First-principles data

We ran r²SCAN+rVV10//rev-vdW-DF2 on the reaction Mo((CH3)3CN)2(N(CH3)2)2* → Mo((CH3)3CN)2(N(CH3)2)* + N(CH3)2* on Mo(110) precovered with 4.6 O per nm² (simulation cell of 1.75 nm² in the surface plane) (remark: the same calculation in rev-vdW-DF2 missed its lab check on clean surfaces' barriers) and found that its activation energy from the adsorbed reactant is 0.61 eV, its apparent activation barrier, referenced to the gas-phase reactant is -4.11 eV and its ΔETS relative to the clean surface (gas-phase reference for both) is 0.43 eV.